AlNi2Si3 (#224), H interstitial (H_i) by r²SCAN → V(host + one H atom) − V(host) 2.9 Å^3, difference in total cell magnetic moment (with minus without one interstitial H atom) 0.00 μB
Sc2Te3 (#70), H interstitial (H_i) by r²SCAN → V(host + one H atom) − V(host) -3.6 Å^3, difference in total cell magnetic moment (with minus without one interstitial H atom) 0.00 μB
Y7MoSi8O28 (P1), interstitial H by r²SCAN → V(host + one H atom) − V(host) 8.8 Å^3, difference in total cell magnetic moment (with minus without one interstitial H atom) 1 μB
SnGa2ZnN4 (#82), H interstitial (H_i) by r²SCAN → V(host + one H atom) − V(host) 10.3 Å^3, difference in total cell magnetic moment (with minus without one interstitial H atom) 0.00 μB
LiAlSnSiN4 (I-4), interstitial H by r²SCAN → V(host + one H atom) − V(host) 9.2 Å^3, difference in total cell magnetic moment (with minus without one interstitial H atom) 0.00 μB
NiAlSi (F-43m), interstitial H by r²SCAN → V(host + one H atom) − V(host) 2.8 Å^3, difference in total cell magnetic moment (with minus without one interstitial H atom) 0.00 μB
half-Heusler IrTaGe, H interstitial (H_i) by BEEF-vdW (remark: in a cell of 12 atoms) → V(host + one H atom) − V(host) 2.1 Å^3
PbIn4Te3 (I4/mcm), interstitial H by r2SCAN+rVV10 (remark: in a cell of 16 atoms) → V(host + one H atom) − V(host) 23.9 Å^3
GdMgAlO4 (Pmc21), interstitial H by r²SCAN → V(host + one H atom) − V(host) 2.9 Å^3, difference in total cell magnetic moment (with minus without one interstitial H atom) 0.00 μB
HfMgN2 (#141), H interstitial (H_i) by r²SCAN → V(host + one H atom) − V(host) 2.2 Å^3, difference in total cell magnetic moment (with minus without one interstitial H atom) 0.00 μB
Mo3NaTe3 (#176), H interstitial (H_i) by r2SCAN+rVV10 → V(host + one H atom) − V(host) 2.7 Å^3, difference in total cell magnetic moment (with minus without one interstitial H atom) 0.00 μB
Os2Al2Si (I4mm), interstitial H by r²SCAN → V(host + one H atom) − V(host) 4.7 Å^3, difference in total cell magnetic moment (with minus without one interstitial H atom) 0.00 μB